Computed values

## YCuOTe [P3m1, trigonal], (112̄0) face, slab thickness = 8.0 Å
PBE+U results
remark: doubtful: it includes the strain energy of another functional's geometry
surface energy σ: -0.23 J/m2

## HfPtSi₂ [Pmc2₁, orthorhombic]
DFT (PBE) results
density of electronic states g(E) within roughly 0.2 eV on either side of the Fermi level: 0.490 states/eV per atom

## ordered In₀.₅Ga₀.₅P₀.₅As₀.₅ [P3m1, trigonal], (112̄0) face, slab thickness = 8.3 Å
PET-OMAD-S (machine-learned potential) results
surface energy σ: 0.59 J/m2

## WMo2VS8 [Cm]
DFT (r2SCAN) results
remark: doubtful: it includes the strain energy of another functional's geometry
ΔH_f: -0.97 eV/atom

## Ta₂PdSe₆ [C2/m, monoclinic], ultrathin sheet, 1L
PET-OMat-S (machine-learned potential) results
remark: doubtful: it includes the strain energy of another functional's geometry
ΔH_f: -0.70 eV/atom

## Ge₂BiSbTe₅ [R3m, rhombohedral], neutral Ge vacancy (site 2 of 2), 36 atoms/cell
hybrid DFT (HSE06) results
calculated largest eigenvalue gap in the neighborhood of the Fermi level: 0.409 eV
calculated occupied-unoccupied gap: 0.000 eV

## GePb₂ [I4̄m2, tetragonal], neutral Pb vacancy (next to 4 Ge), 30 atoms/cell
optB88-vdW results
density of electronic states g(E) within roughly 0.4 eV on either side of the Fermi level: 0.460 states/eV per atom

## antifluorite sodium telluride, (111) face, slab thickness = 16.4 Å
PBE0@PBE results
calculated bandgap energy: 3.71 eV

## Sb₂SSeI₂ [Pmn2₁, orthorhombic], neutral H at an interstitial site, 24 atoms/cell
PBE+D3(BJ) results
net spin magnetisation per cell: 0.989 μ_B
largest atomic spin magnetic moment: 0.252 μ_B

## CaCdGeP₂ [P6₃mc, hexagonal], (112̄0) face, slab thickness = 5.9 Å
DFT (PBEsol) results
remark: doubtful: the gap is so narrow that the bands may be crossed or inverted
calculated bandgap energy: 0.05 eV

## BaPtSi₃ [I4mm, tetragonal], (100) face, slab thickness = 8.8 Å
r²SCAN+rVV10 results
vacuum work function: 3.66 eV

## bcc gold, (110) face, slab thickness = 9.2 Å
DFT (PBEsol) results
avg. NN distance r_NN: 2.805 Å
separation of the film's two opposite outermost atomic planes: 6.874 Å
minimum atomic pair distance r_min: 2.803 Å